Calculated properties

According to r2SCAN, Fe5O7 in C2/m has an energy of formation of -1.53 eV/atom.
According to r2SCAN, a random alloy of Cu2ZnSn0.875Ge0.125S4 in I-4 has an energy of formation of -0.57 eV/atom.
At the r2SCAN level, Ba4InIr3O12 in C2/m shows an energy of formation of -1.95 eV/atom.
According to r2SCAN+U, La2MnVO6 (lanthanum manganese vanadium oxide) in P21/c, No. 14 has an energy of formation of -3.14 eV/atom.
According to r2SCAN, a random alloy of NiAl0.733Ga0.267 in Pm-3m has an energy of formation of -0.59 eV/atom.
According to r2SCAN+rVV10, BaMg2P2 (barium magnesium phosphide) in P-3m1, No. 164 has an energy of formation of -1.13 eV/atom.
At the r2SCAN level, YPt2B2C in I4/mmm shows an energy of formation of -0.70 eV/atom.
According to r2SCAN, a random mixed crystal of AgInxAl1−xO2 (x = 0.733) in R-3m, No. 166 has an energy of formation of -1.46 eV/atom.
At the r2SCAN level, FeNiP (iron nickel phosphide) in P-62m, No. 189 shows an energy of formation of -0.42 eV/atom.
According to r2SCAN+U, a random mixed crystal of BaMoxSn1−xO3 (x = 0.75) in P4/mmm, No. 123 has an energy of formation of -2.61 eV/atom.
In the lab, GaTe (C2/m) shows a formation enthalpy of -78.8 kJ/mol (298 K, calorimetry). At the r2SCAN+rVV10 level, monoclinic GaTe shows an energy of formation of -0.42 eV/atom.
According to r2SCAN, perovskite YGaO3 in Pnma, No. 62 has an energy of formation of -3.00 eV/atom.
At the r2SCAN+rVV10 level, SmSbTe in P4/nmm shows an energy of formation of -1.39 eV/atom.
At the r2SCAN level, GaAl3O6 (gallium aluminum oxide) in R-3, No. 148 shows an energy of formation of -2.99 eV/atom.
According to r2SCAN+rVV10, NbOF3 in Aem2, No. 39 has an energy of formation of -3.28 eV/atom.
According to r2SCAN+rVV10, Mo2Se3S in P-6m2, No. 187 has an energy of formation of -0.81 eV/atom.
According to r2SCAN+rVV10, intermetallic Ba2Ag in Pnma, No. 62 has an energy of formation of -0.15 eV/atom.
At the r2SCAN level, SrCuSeF in P4/nmm, No. 129 shows an energy of formation of -2.26 eV/atom.
At the r2SCAN level, a random mixed crystal of NbxTa1−xAs (x = 0.25) in I41md, No. 109 shows an energy of formation of -0.68 eV/atom.
At the r2SCAN+rVV10 level, intermetallic Ca2IrGa in R3m, No. 160 shows an energy of formation of -0.49 eV/atom.
According to r2SCAN+rVV10, a random mixed crystal of Cu2Ge0.467Sn0.533Te3 in Imm2, No. 44 has an energy of formation of -0.12 eV/atom.
At the r2SCAN level, a random mixed crystal of (NbxMo1−x)2O5 (x = 0.9375) in C2/c, No. 15 shows an energy of formation of -2.83 eV/atom.
At the r2SCAN+rVV10 level, Ta3TeI3Br4 in P3m1, No. 156 shows an energy of formation of -0.78 eV/atom.
At the r2SCAN+rVV10 level, a random mixed crystal of Mo(S1−xTex)2 (x = 0.8835) in P63/mmc, No. 194 shows an energy of formation of -0.37 eV/atom.
At the r2SCAN+rVV10 level, intermetallic Sr2NiPd in R3m, No. 160 shows an energy of formation of -0.25 eV/atom.
At the r2SCAN level, a random mixed crystal of Gd2TiRuO7 in Fd-3m, No. 227 shows an energy of formation of -2.98 eV/atom.
At the r2SCAN level, a random mixed crystal of (GaxAl1−x)2O3 (x = 0.75) in C2/m, No. 12 shows an energy of formation of -2.38 eV/atom.
At the r2SCAN level, a random alloy of Mg1.857Ni0.143Si in Fm-3m shows an energy of formation of -0.14 eV/atom.
As measured, VO2 (P4/ncc) has a formation enthalpy of -717.56 kJ/mol (A (low-temperature), 298 K). At the r2SCAN+U level, A-phase VO2 in P4/ncc, No. 130 shows an energy of formation of -2.45 eV/atom.
According to r2SCAN, a random mixed crystal of ScxTi1−xPd2In (x = 0.75) in Fm-3m, No. 225 has an energy of formation of -0.82 eV/atom.
At the r2SCAN+rVV10 level, VTe4 (vanadium telluride) in P4/mcc, No. 124 shows an energy of formation of -0.24 eV/atom.
At the r2SCAN level, RuIrO4 in Cmmm shows an energy of formation of -1.08 eV/atom.